Computed values

formula	space group	case	theory	remark	result
TaNb4	I4/m	Sc substituting for Ta, 1 in 5	PBEsol	-	electronic DOS in a window of about ±0.4 eV centered on the Fermi energy 1.378 states/eV per atom
PtSbS	P2_13	Se_S center, substitution level 1/8	BEEF-vdW	-	electronic DOS in a window of about ±0.4 eV centered on the Fermi energy 0.431 states/eV per atom
HfZrTi2Te8	C2/m	-	MS-B86bl	doubtful: it includes the strain energy of another functional's geometry	ΔHf -0.79 eV per atom
ZrRhGe(010) surface	Pnma	film 8.0 angstroms in thickness	LDA	doubtful: it includes the strain energy of another functional's geometry	specific surface energy 2.38 J/m²